The (0001) facet of Mn3Ni (space group P63/mmc, no. 194) (3.9 Å film) was studied in PBEsol, where its E_surf equals 3.1 J/m².
The (110) surface of Y4RuCu3 (space group P4/mmm) (12.0 Å film) was studied in r²SCAN+SOC (remark: doubtful: it includes the strain energy of another functional's geometry), where its E_surf equals 1.3 J/m².
The (10-10) surface of CaMgIn (space group P-62m) (13.8 Å film) was studied in PET-OMAD-S (machine-learned potential), where its E_surf equals 0.8 J/m².
Within HSE12s, the (10-10) facet of Ba2PdSn6 (space group P-3m1, no. 164) (5.9 Å film) (remark: doubtful: it includes the strain energy of another functional's geometry) is found to have an E_surf of 0.4 J/m².
Within MACE-MPA-0 (machine-learned potential), the (11-20) facet of ordered Ba0.5Ca0.5AuAs (space group P-3m1, no. 164) (8.9 Å film) is found to have an E_surf of 0.7 J/m².
The (11-20) facet of InSbSe2 (space group R-3m, no. 166) (14.6 Å film) was studied in PBEsol, where its E_surf equals 0.4 J/m².
The (10-10) facet of B8 barium oxide (9.7 Å film) was studied in HSE06, where its E_surf equals 0.6 J/m².
The (10-10) surface of In2AlPAs2 (space group P-3m1) (10.0 Å film) was studied in r2SCAN, where its E_surf equals 0.6 J/m².
Within HISS, the (0001) surface of Ni3Ge2 (space group R-3m) (6.1 Å film) (remark: doubtful: it includes the strain energy of another functional's geometry) is found to have an E_surf of 1.6 J/m².
Within PBEsol, the (11-20) facet of ordered Sc0.25In0.25Al0.5N (space group P3m1, no. 156) (6.6 Å film) is found to have an E_surf of 1.5 J/m².
Within PBEsol, the (110) facet of TiIr2In (space group P4/mmm, no. 123) (6.3 Å film) is found to have an E_surf of 2.1 J/m².
Within AM05, the (001) surface of Ta6W5Ru (space group Immm) (20.3 Å film) (remark: doubtful: it includes the strain energy of another functional's geometry) is found to have an E_surf of 3.5 J/m².